Simulation summary

P at the Σ3 (112)[1-10] symmetric tilt grain boundary in fcc Ir, most stable interstitial site, one solute atom per 0.72 nm² / r2SCAN meta-GGA (remark: this method missed its lab check) / segregation energy ΔE_seg from a bulk Ir substitutional site (negative if bound) -1.37 eV